With transition-state theory on PBEsol, we obtain for a single Ru adatom on one layer of pseudomorphic Co on Rh(111) (remark: not checked against measurements; it's partly embedded in the top layer; functionals disagree on its spin; the added element's arrangement is assumed; the prefactor is assumed, and may be tenfold off) a rate per path of hopping in the easiest direction (25 °C) of 25000 s⁻¹, a rate per path of hopping in the easiest direction (100 °C) of 1.5e+06 s⁻¹, a rate per path of hopping in the easiest direction (250 °C) of 1.8e+08 s⁻¹ and a rate per path of hopping in the easiest direction (400 °C) of 2.7e+09 s⁻¹.

Calculations on a single Cl adatom on bare TiN(100) with transition-state theory on rev-vdW-DF2 with r2SCAN+rVV10's prefactor (remark: the same calculation in r2SCAN+rVV10 missed its lab check on barriers; the program warned about an electronic state) yield a rate per path of hopping in the easiest direction (25 °C) of 1.3e+07 s⁻¹, a rate per path of hopping in the easiest direction (100 °C) of 1.5e+08 s⁻¹, a rate per path of hopping in the easiest direction (250 °C) of 2.3e+09 s⁻¹ and a rate per path of hopping in the easiest direction (400 °C) of 1.1e+10 s⁻¹.

Calculations on the V monomer on monolayer MoS2 with transition-state theory on PBEsol with r2SCAN+rVV10's prefactor (remark: the same calculation in r2SCAN+rVV10 missed its lab check on barriers) yield a rate per path of hopping in the easiest direction (25 °C) of 0.42 s⁻¹, a rate per path of hopping in the easiest direction (100 °C) of 200 s⁻¹, a rate per path of hopping in the easiest direction (250 °C) of 220000 s⁻¹ and a rate per path of hopping in the easiest direction (400 °C) of 1.1e+07 s⁻¹.

Calculations on an isolated Cu adatom on Cu(100) with in-surface Sn at a concentration of 1/4 ML with transition-state theory on RPBE with r2SCAN+rVV10's prefactor (remark: not checked against measurements; the adatom is partly embedded, or the surface buckles under it; the added element's arrangement is assumed) yield a rate per path of hopping in the easiest direction (25 °C) of 490000 s⁻¹, a rate per path of hopping in the easiest direction (100 °C) of 1.3e+07 s⁻¹, a rate per path of hopping in the easiest direction (250 °C) of 5.6e+08 s⁻¹ and a rate per path of hopping in the easiest direction (400 °C) of 4.4e+09 s⁻¹.

With transition-state theory on RPBE with r2SCAN+rVV10's prefactor, we obtain for a single Ru adatom on one layer of pseudomorphic Ag on W(110) (remark: not checked against measurements; the clean slab's structure differs between functionals; the added element's arrangement is assumed) a rate per path of hopping in the easiest direction (25 °C) of 2.8e+08 s⁻¹, a rate per path of hopping in the easiest direction (100 °C) of 1.7e+09 s⁻¹, a rate per path of hopping in the easiest direction (250 °C) of 1.3e+10 s⁻¹ and a rate per path of hopping in the easiest direction (400 °C) of 4.2e+10 s⁻¹.

With transition-state theory on RPBE with r2SCAN+rVV10's prefactor, we obtain for a single Mo adatom on Ru(0001) with Ir in a quarter of its top layer (remark: not checked against measurements; the added element's arrangement is assumed) a rate per path of hopping in the easiest direction (25 °C) of 130 s⁻¹, a rate per path of hopping in the easiest direction (100 °C) of 16000 s⁻¹, a rate per path of hopping in the easiest direction (250 °C) of 3.7e+06 s⁻¹ and a rate per path of hopping in the easiest direction (400 °C) of 7.7e+07 s⁻¹.

Calculations on an isolated Au atom on 2×1-reconstructed Si(100) with each dimer atom capped by one Cl with transition-state theory on PBEsol with r2SCAN+rVV10's prefactor (remark: the same calculation in r2SCAN+rVV10 missed its lab check on barriers; it lies within the top layers, so is no ordinary adatom) yield a rate per path of hopping in the easiest direction (25 °C) of 7.6e+06 s⁻¹, a rate per path of hopping in the easiest direction (100 °C) of 7.5e+07 s⁻¹, a rate per path of hopping in the easiest direction (250 °C) of 1e+09 s⁻¹ and a rate per path of hopping in the easiest direction (400 °C) of 4.4e+09 s⁻¹.

Calculations on a single Cu adatom on one layer of pseudomorphic Mo on Ta(110) with transition-state theory on PBEsol with r2SCAN+rVV10's prefactor (remark: not checked against measurements; the added element's arrangement is assumed) yield a rate per path of hopping in the easiest direction (25 °C) of 9.8e+06 s⁻¹, a rate per path of hopping in the easiest direction (100 °C) of 1.1e+08 s⁻¹, a rate per path of hopping in the easiest direction (250 °C) of 1.7e+09 s⁻¹ and a rate per path of hopping in the easiest direction (400 °C) of 7.8e+09 s⁻¹.